Task: estimate the r²SCAN+rVV10 result for Li2Sn3S4(10-14) in R-3m (remark: perhaps lowered by a distortion).
Answer: surface energy 0.17 J/m²

Task: estimate the r2SCAN result for RbBF4(001) in Pnma.
Answer: surface energy 0.15 J/m²

Q: What does r2SCAN give for the (100) surface of Ca3Ru2O7 in Cmc21?
A: The surface energy is 0.88 J/m².

Q: What does r2SCAN give for antifluorite Na2O(331)?
A: The surface energy is 0.59 J/m².

Task: estimate the r2SCAN result for Fe9Ni2Pt5(110) in P4/mmm.
Answer: surface energy 2.20 J/m²

Q: What does r2SCAN give for Na2IrO4(001) in Pbca?
A: The surface energy is 0.41 J/m².

Task: estimate the r2SCAN result for the (100) surface of FeSi2 in P4/mmm.
Answer: surface energy 1.94 J/m²

Q: What does r2SCAN give for (H3O)LiSO4(001) in Pna21?
A: The surface energy is 0.33 J/m².